First-principles data

CsBr, (10-10) film, about 13 Å thick / HSEsol / ionization energy: 5.50 eV
Pb2HfRuO6 in I4/m, (100) surface, 8.5 Å film / HSE06 hybrid DFT / ionization energy: 5.66 eV
NiAs-type barium oxide in P6₃/mmc, (112̄0) surface, 15.0-Å-thick slab / HSE06 hybrid DFT / ionization energy: 2.73 eV; vs measured: BaO (Fm-3m): ionisation energy 5 eV (photoemission threshold)
AgCuF₆ in R3̄, (112̄0) surface, 7.9-Å-thick slab / DFT (PBEsol) / ionization energy: 8.95 eV
spinel manganese dioxide, (001) surface, 4.0-Å-thick slab / vdW-DF2 (remark: not the ground state) / ionization energy: 5.92 eV
InSbSTe₂ in Pm, 2D form, thickness 1 layer / vdW-DF (remark: doubtful) / ionization energy: 5.36 eV
KTlS in P2₁/m, (100) surface, 5.6-Å-thick slab / r2SCAN+SOC / ionization energy: 3.62 eV
Ba₆PtS₅ in C2/m, (010) surface, 13.4-Å-thick slab / DFT (PBEsol) / ionization energy: 3.98 eV
RaCa2As2 in P-3m1, (11-20) surface, 4.9 Å film / MS0 / ionization energy: 3.45 eV
BaHAt in P4/nmm, (100) surface, 14.2-Å-thick slab / DFT (PBEsol) / ionization energy: 4.34 eV
Cs₂KCrBr₆ in Fm3̄m, (110) surface, 11.8-Å-thick slab / r2SCAN meta-GGA / ionization energy: 6.13 eV
B4PAs2Sb in Cm, (010) surface, 8.5 Å film / HSE06 hybrid DFT / ionization energy: 5.72 eV
Hf₄ZrS₈Te₂, 2D form / DFT-LDA / ionization energy: 5.35 eV
CaPtP in Pmc2₁, (110) surface, 3.8-Å-thick slab / HSE06 hybrid DFT / ionization energy: 2.78 eV
In₃Ga₂P₄Sb in Cm, (010) surface, 8.2-Å-thick slab / DFT (PBEsol) / ionization energy: 5.15 eV
In7GaSe8 in R3m, sheet, 2 layers / HISS (remark: doubtful) / ionization energy: 6.43 eV
zinc selenide (ZnSe) in Pmmn, (010) surface, 6.1-Å-thick slab / WC / ionization energy: 5.77 eV; vs measured: ZnSe (F-43m): ionisation energy 6.82 eV (vacuum-cleaved surface)
Ga₅P₂As₂Sb in C2, (100) surface, 13.4-Å-thick slab / r2SCAN meta-GGA / ionization energy: 4.91 eV
Sr2ZnO3 in C2/c, (001) surface, 11.8 Å film / r2SCAN meta-GGA / ionization energy: 4.59 eV
K₂HSBr in P2₁/m, (010) surface, 7.2-Å-thick slab / DFT (PBEsol) / ionization energy: 4.80 eV
Y₂NiAs₂ in P6₃/mmc, (112̄0) surface, 4.0-Å-thick slab / DFT (PBEsol) / ionization energy: 4.07 eV
Tl2MnSnTe4 in I-42m, (100) surface, 4.2 Å film / r2SCAN meta-GGA (remark: not the ground state) / ionization energy: 5.15 eV
Zr2TiS6 in C2/m, sheet, 2 layers / HSE06+D3 / ionization energy: 6.81 eV
CaCuBi in Pnma, (010) surface, 6.9-Å-thick slab / DFT (PBEsol) / ionization energy: 3.83 eV